{"formula": "wz-AlN with a cation-site B concentration of 16.7%", "case": "(0001) film at -2% biaxial strain, one quasi-random Al40B8N48 cell, uniform polarization reversal through the layered hexagonal structure", "xc": "PBEsol", "remark": "the same calculation in r2SCAN+rVV10 missed its lab check; real films switch at far lower fields", "intrinsic coercive field from the path's steepest slope (forward) [MV/cm]": 43.8, "intrinsic coercive field from the path's steepest slope (backward) [MV/cm]": 43.6}
{"formula": "single Cu adatom on Cu(111) with 1/4 ML of adsorbed O", "xc": "PBEsol", "remark": "the same calculation in r2SCAN+rVV10 missed its lab check on metal adatoms; the added element's arrangement is assumed", "adsorption energy from the free atom (negative if bound) [eV]": -3.517}
{"formula": "prereaction complex for gas-phase formation of Sc(OOH)Cl₂ and HCl from ScCl₃ and H₂O₂ by protonolysis", "case": "singlet", "xc": "ωB97M-V//ωB97X-D3(BJ)", "remark": "not checked against measurements", "enthalpy at 298 K relative to the separated reactants [kJ/mol]": -113.3}
{"formula": "hcp Ru(0001) / C54 TiSi2(001) junction", "case": "listed from the bottom up, matched at 3:1 surface cells, strained by up to 1%, close-packed rows parallel, with a the shortest axis and c the longest", "xc": "PBEsol + Landauer transport", "remark": "the same calculation in r2SCAN missed its lab check on sharp joins of pure metals; an idealized interface", "specific resistance [fΩ m²]": 1.63, "mean electron reflection probability (incident from the lower Ru) [%]": 79.1, "mean electron reflection probability (incident from the upper TiSi2) [%]": 34.7, "Landauer conductance per area [×10¹⁵ S/m²]": 0.3483}
{"formula": "gas-phase dissociative ionization e⁻ + SiH3(CH2tBu) → SiH3⁺ + CH2tBu + 2 e⁻", "xc": "PBE0-D3(BJ)//ωB97X-D3(BJ)", "remark": "not checked against measurements", "thermochemical threshold energy at 0 K [eV]": 11.69}
{"formula": "Ir", "sg": "#225", "case": "substitutional Zn on the Ir site at the 1/2⟨110⟩ edge dislocation, Burgers vector 1/2⟨110⟩, line along ⟨112⟩, glide plane (111), one defect per 9.4 Å of line", "xc": "PBEsol", "distance from Zn to its nearest atom (in the bulk) [Å]": 2.71, "Löwdin charge of Zn (in the bulk) [e]": 1.04}
{"formula": "gas-phase reaction RuCl2 → RuCl + Cl", "xc": "a collision-limit estimate on CCSD(T)//PBE0-D3(BJ)", "remark": "not checked against measurements; spin-orbit coupling is treated only roughly; the program warned about an electronic state", "log10 of an upper bound on the high-pressure rate constant in s⁻¹ (200 °C)": -28.3, "log10 of an upper bound on the high-pressure rate constant in s⁻¹ (300 °C)": -20.5, "log10 of an upper bound on the high-pressure rate constant in s⁻¹ (400 °C)": -15.0}
{"formula": "Si(100)-(2×1), with one H on each dimer atom", "case": "(1,3-cyclohexadiene)(p-cymene)ruthenium adsorbed, 1.18 nm² cell, gas at 10 Pa", "xc": "transition-state theory on optB88-vdW//r2SCAN+rVV10", "remark": "not checked against measurements; crowded by its periodic images", "log10 of the equilibrium fractional coverage by the intact molecule, ignoring reactions (250 °C)": -5.3}
{"formula": "filled Re3B-type V₃PN", "case": "r2SCAN structure, axes a < c < b", "xc": "HSE06", "ballistic conductance per area (across the (001) plane) [×10¹⁵ S/m²]": 0.520, "ballistic conductance per area (across the (100) plane) [×10¹⁵ S/m²]": 0.644, "ballistic conductance per area (across the (010) plane) [×10¹⁵ S/m²]": 0.429, "ballistic conductance per area (across the (110) plane) [×10¹⁵ S/m²]": 0.622, "ballistic conductance per area (across the (101) plane) [×10¹⁵ S/m²]": 0.620, "ballistic conductance per area (across the (011) plane) [×10¹⁵ S/m²]": 0.499}
{"formula": "(3 OH + H₂O)/GaN(0001) with one adsorbate atop every surface Ga", "case": "band of the O-H stretch of hydrogen-bonded OH2 bonded to Ga (the 5th highest in wavenumber of 5 such; one mode per cell), 1.0 nm² cell", "xc": "r2SCAN+rVV10", "remark": "not checked against measurements; the slab has an unscreened polarization field", "infrared intensity (per cell, field normal to the surface) [km/mol]": 1.4}
{"formula": "gaseous Mo(NtBu)2Br2", "case": "name: dibromobis(tert-butylimido)molybdenum", "xc": "binary-encounter-Bethe (BEB) theory on Hartree-Fock orbitals with an ωB97M-V threshold", "remark": "not checked against measurements; Hartree-Fock's electronic state may differ from DFT's", "electron-impact ionization rate coefficient (Maxwellian electrons, kT = 2 eV) [m³/s]": 9e-16, "electron-impact ionization rate coefficient (Maxwellian electrons, kT = 3 eV) [m³/s]": 7.1e-15, "electron-impact ionization rate coefficient (Maxwellian electrons, kT = 5 eV) [m³/s]": 4.6e-14, "electron-impact ionization rate coefficient (Maxwellian electrons, kT = 10 eV) [m³/s]": 2.4e-13}
{"formula": "Al7BN8", "sg": "Cm", "case": "Be on B's site, an ordered alloy, in the growth that favours it most, with chemical potentials relative to the elements of -1.33 eV for Be and -1.72 eV for B", "xc": "r2SCAN with HSE06 band edges + a polaron self-interaction correction", "remark": "the host itself is unstable; the chemical potentials are unsure; not checked against measurements", "formation energy with Fermi level at valence band top (charge 0) [eV]": 0.06}